Crystal & Space group & Method & Result \\
\hline
Ga1 O4 V2 & I4_1/amd, No. 141 & r2SCAN+U & n(O 2p) per atom summed over filled states 5.0; occupied O 2p band center relative to the Fermi level -5.56 eV \\
Mo1 Rh1 V14 & P4/mmm, No. 123 & r2SCAN & n(V 3d) per atom summed over filled states 4.0; occupied V 3d band center relative to the Fermi level -1.39 eV; n(Mo 4d) per atom summed over filled states 5.5; occupied Mo 4d band center relative to the Fermi level -2.29 eV; n(Rh 4d) per atom summed over filled states 8.2; occupied Rh 4d band center relative to the Fermi level -3.63 eV \\